DFT results

the aqueous cleavage of the Si-C bond of Si(OH)3-CH2SiH3 (a cluster model of SiC or SiCO) by water (helped by NH3), 3 further explicit waters, etchant at 1 mol/L, associative path by r²SCAN-D4/SMD//B3LYP-D4 (remark: this method missed its lab check) -> Gibbs energy barrier at 25 °C (largest rise from the reactants or any minimum reached first) 126.2 kJ/mol, log10 of the Eyring rate per bond in s⁻¹ (25 °C, 1 mol/L of etchant) -9.3
O-site vacancy in 1:1 In:Ga amorphous oxide (cation atomic ratio), Δμ = 0 relative to ½O2, E_F = CBM, sample 7 with 180 atoms by HSE06 (relaxed in HSE06) (remark: a learned potential made the glass; not checked against measurements; corrected for the glass's own relaxation) -> lowest formation energy plus long-range migration barrier (charge +2) 3.36 eV
otherwise H-covered Si(001)-2×1, band of the umbrella of CH3 bonded to Si (one mode per cell) at the reacting site after the step SiH3CH3(g) → SiH2CH3* + H* (at the two atoms of one dimer (bare Ge and bare Ge)), 2.4 nm² cell by rev-vdW-DF2 (remark: not checked against measurements; the product may have lower forms) -> infrared intensity (per cell, field normal to the surface) 0.0 km/mol
Au (Fm-3m), Te on Au's site at the top of the slip by 1/6[11-2] on (111) by RPBE on r²SCAN geometries (remark: not checked against measurements) -> segregation energy (on the site nearest the fault plane, negative if bound) -0.131 eV
tetragonal vanadium trialuminide(213) surface (I4/mmm, no. 139), outer planes as cut: V/Al/Al/Al at depths of 0.0/0.4/0.7/1.1 Å, axes: 3.8 × 3.8 × 8.3 Å by RPBE//rev-vdW-DF2 (remark: not checked against measurements) -> work function 3.9 eV
gas-phase reaction MoCl3(OiPr)2 → MoCl2(OiPr)2 + Cl by a collision-limit estimate on CCSD(T)//PBE0-D3(BJ) (remark: not checked against measurements) -> log10 of an upper bound on the high-pressure rate constant in s⁻¹ (200 °C) -12.5, log10 of an upper bound on the high-pressure rate constant in s⁻¹ (300 °C) -7.3, log10 of an upper bound on the high-pressure rate constant in s⁻¹ (400 °C) -3.7
a-In–Ga–Zn–O with cation ratio In:Ga:Zn = 10:1:1, O atom (bonded to 2 In and 1 Ga; 2.83 Å from the defect) at an O vacancy holding one H (charge +1; as H on metal; the missing O was bonded to 2 In and 1 Ga; nearest metals Ga at 2.0 Å, In at 2.4 Å, In at 2.7 Å, In at 3.1 Å and In at 3.3 Å) by LAK on r²SCAN geometries (remark: such values missed their lab check; a learned potential made the glass) -> quadrupole coupling C_Q of ¹⁷O 3.73 MHz
tetragonal P42/nmc phase of ZrO2 with 6.25% Ge on cation sites, the dopants filling neighbouring cation planes one after another, planes normal to the polar phase's c axis, σ = 0, Zr30Ge2O64 supercell by r2SCAN (remark: the same calculation in r2SCAN+rVV10 missed its lab check) -> energy relative to the polar Pca21 phase -21.5 meV per formula unit
Si0.5Ge0.5(100)-(2×1), with one H on each dimer atom, Ru atom (in O3Ru; bonded to 3 O, and to Ge of the surface) of reacted RuO4 (split into O3Ru (on Ge and Si) and O (on Si)), coverage 0.82 per nm² by r²SCAN on r²SCAN+rVV10 geometries (remark: one random arrangement of the alloy; other products may be lower; less sure, as electrons probably drifted into a level that the hole pulls down) -> Bader charge of Ru (with the core hole, counting its charge) 1.05 e, adsorbate's gain of Bader electrons with the core hole (which overstates the charge transfer) 0.96
monoclinic HfO2 (P21/c), N on O's site next to interstitial H, on the O site with 3 Hf neighbours at a mean 2.08 Å, net spin 1 μB at charge +3 and 0 μB at charge +2, in a metastable form at charge +2 by DD-r²SCAN (remark: one charge is never the lowest (negative U); it has rearranged away from the named sites; the pair isn't bound at some charges; such values missed their lab check) -> emission width at 0 K (electron capture at charge +3) 0.46 eV
dried amorphous SiO2 surface with strained, exposed Si and a free OH density of 1.4 nm⁻², O atom (bonded to Mo) of intact adsorbed MoOCl4, adsorbate coverage of 0.69 per nm² by r²SCAN ΔSCF on r²SCAN+rVV10 geometries (remark: its lab check passed, but had no case like this; one small patch, and a learned potential made the glass; the surface is metastable, as it has a lower form; at best metastable, as a reacted form is lower; less sure, as electrons probably drifted into a level that the hole pulls down) -> core-level O 1s binding energy (from the vacuum level of the adsorbate-free surface, calibrated to one measured line) 538.55 eV, core-level O 1s binding-energy shift (relative to the substrate's own line) 0.38 eV, final-state (screening) part of the O 1s shift (relative to the substrate's own line) -2.03 eV
gaseous SeH(CF3), name: hydrido(trifluoromethyl)selenium by ωB97X-D3(BJ) -> zero-point energy 0.603 eV, lowest harmonic wavenumber 155 cm-1, highest harmonic wavenumber 2500 cm-1
amorphous Al2O3 with 7.2 OH per nm², reaction [C5H7O2]* + AlMe2(OiPr) → Me* + [C5H7O2]AlMe(OiPr)* (AlMe2(OiPr) = isopropoxodimethylaluminium) at a full inhibitor layer of acetylacetone (enol) (bound by Hacac + OH* → C5H7O2* + H2O; 3.6 per nm²), 1.11 nm² cell by rev-vdW-DF2//r²SCAN+rVV10 (remark: not checked against measurements; a higher saddle may lie on the way; an unconfirmed saddle; one patch of a glass that a learned potential made; the slab has a lower form) -> transition-state energy (relative to the separated reactants) 0.84 eV, activation barrier (from the adsorbed state) 2.28 eV
WF3Cl → WF2Cl + F (gas phase) by r²SCAN-D4//ωB97X-D3(BJ) (remark: not checked against measurements; a ground state's spin is unsure) -> bond dissociation energy at 0 K 5.31 eV
SiH3Cl* → SiH2Cl* + H* on Si-precovered Ni/Si-terminated NiSi(111) (2.6 Si/nm²), A = 1.16 nm² by RPBE//rev-vdW-DF2 (remark: not checked against measurements) -> reaction energy (each species adsorbed separately) -0.70 eV
a parallel bilayer of MoS2 midway between AbA BcB and AbA CaC stacking, at +1% biaxial strain, sites lettered from the bottom, anions in capitals by LDA (remark: not checked against measurements) -> energy relative to AbA BcB stacking 20.45 meV per unit cell, interlayer spacing between the facing atomic planes 3.020 Å